Q: What does r²SCAN+D4 give for Nb$_2$CSe$_2$ (space group P-3m1)?
A: The net magnetic moment is 0.00 μB per atom.

Q: What does r²SCAN, for the best-conducting or the mean polarisation give for LiTiPd$_2$ (space group I4/mmm) (remark: above a zero of ε1 at 1.66 eV that is too damped to count)?
A: The energy of the lowest plasmon for the best-conducting or the mean polarisation is 10.37 eV.

Q: What does r²SCAN give for K$_2$Nb$_2$WO$_9$ (space group P3m1)?
A: The volume is 13.3 Å³ per atom.

Q: What does r²SCAN give for Sn2SeS (space group R3m)?
A: The hole mass in the heaviest direction is 0.24 mₑ, the holes' distance to the next band at their edge is 2.71 eV, the electrons' least distance to the next band, among the states near their edge is 1.14 eV, the holes' least distance to the next band, among the states near their edge is 2.59 eV and the greatest mass of either carrier in any direction is 0.24 mₑ.

Task: estimate the r²SCAN+rVV10, averaged at 300 K result for NaBiS$_2$ (space group Fd-3m).
Answer: mean hole mass 1.84 mₑ

Task: estimate the HSE result for Rb2KH2(BH4) (space group P3m1).
Answer: theoretical least direct gap 4.61 eV

Task: estimate the r²SCAN result for NaLi$_2$Sb (space group Imm2).
Answer: volume 20.2 Å³ per atom

Q: What does HSE give for KC$_4$N$_3$ (space group R-3c)?
A: The theoretical band gap is 5.06 eV.

Task: estimate the r²SCAN result for Li6UO6 (space group R-3m).
Answer: density 4.20 g/cm³, energy above competing phases -25 meV/atom and cohesive energy 5.03 eV/atom

Q: What does vdW-DF3-opt2 give for PbGe$_3$Se$_4$ (space group R3m)?
A: The volume is 24.4 Å³ per atom.

Q: What does rev-vdW-DF2 give for orthorhombic LiAlBr4 (lithium aluminum tetrabromide) (space group Cmcm)?
A: The net magnetic moment is 0.00 μB per atom.

Task: estimate the r²SCAN+rVV10 result for TiSnO4 (space group C2/m).
Answer: formation energy -2.58 eV per atom